r²SCAN+rVV10 run on Hg2SnS4 [I-4] finished: atomic volume = 25.0 Å3/atom